Simulation summary

[rMS-RPBEl] HfTaNb in P3m1, neutral vacancy on the Nb sublattice (V_Nb), 27-atom simulation cell: density of states N(E) averaged over approximately EF ± 0.4 eV = 1.222 states/eV per atom
[r²SCAN+SOC] BaPdRhGe2 in I-4m2: density of states N(E) averaged over approximately EF ± 0.4 eV = 0.571 states/eV per atom